Simulation summary

| Crystal | Space group | Case | experimental value | Method | Remark | Result |
|---|---|---|---|---|---|---|
| ordered In0.5Ga0.5Se | - | substitutional Hg on the In site (Hg_{In}) in a sheet, 1 out of 8 | - | r2SCAN+rVV10 | doubtful: it includes the strain energy of another functional's geometry | substitution energy 1.47 eV |
| NiCuSb2 (nickel copper antimonide) | P-3m1 | (10-10) slab, 14.0 Å thick layer | - | AM05 | - | surface energy per unit area 0.94 J/m² |
| SrPbHfTiO6 | I-4 | - | - | PBE | doubtful | CBM effective mass 0.85 m_0 |
| Ag4Te3 | R-3m | (10-11) surface, 3.6 Å film | - | PBEsol | - | E_vac − EF 5.39 eV |
| In2CS | R3m | (11-20) surface, 11.5 Å film | - | PBE0 | - | ionization energy 5.44 eV |
| lead telluride (PbTe) | P6_3/mmc | (010) slab, 7.7 Å thick layer | bulk PbTe (rocksalt, Fm-3m): smallest direct gap 0.32 eV (300 K) | HSE06 | - | calculated Eg (direct) 1.090 eV |
| Mg2TiGeO6 | R3 | neutral Ti vacancy, 40-atom cell, from the pure elements | - | PET-OMat-S (machine-learned potential) | - | E_f 14.38 eV |
| L12 AuAg3(111) slab | Pm-3m | 4.8 Å thick layer | - | PBE+D4 | - | calculated band gap 0.00 eV |
| Ta-Mo compound TaMo | Cmmm | (100) slab, 9.6 Å thick layer | - | EAM (force field) | - | surface energy per unit area 2.49 J/m² |
| rutile SnO2 | P42/mnm | (001) surface, 6.4 Å film | bulk SnO2 (rutile, P42/mnm): band gap 3.59 eV | PBE0@PBE | - | calculated Eg (direct) 3.216 eV |
| sinoite (disilicon dinitride oxide) | - | (010) slab, 8.3 Å thick layer | - | PBE0@PBE | - | calculated band gap 5.11 eV |
| Fe2SnGe | P-6m2 | - | - | PET-OMat-S (machine-learned potential) | - | formation energy -0.03 eV/atom |